Calculated properties

When La2Au4Ga3Sn in P-4m2 is calculated with r2SCAN, the Im ε_inter at ħω = 0.5 eV is 51, the Im ε_inter at ħω = 0.75 eV is 30, the Im ε_inter at ħω = 1 eV is 23, the Im ε_inter at ħω = 1.25 eV is 20, the Im ε_inter at ħω = 1.5 eV is 19 and the Im ε_inter at ħω = 2 eV is 17. When MgNiIn in P21/m is calculated with r2SCAN, the Im ε_inter at ħω = 3 eV is 15 and the Im ε_inter at ħω = 5 eV is 5.5. When MnPd2Zn in I4/mmm is calculated with r2SCAN, the Im ε_inter at ħω = 0.5 eV is 26, the Im ε_inter at ħω = 0.75 eV is 51, the Im ε_inter at ħω = 1 eV is 44, the Im ε_inter at ħω = 1.25 eV is 43, the Im ε_inter at ħω = 1.5 eV is 41 and the Im ε_inter at ħω = 2 eV is 28. We ran r2SCAN on HfTiGe in P-62m and found that its Im ε_inter at ħω = 3 eV is 13 and its Im ε_inter at ħω = 5 eV is 9.7.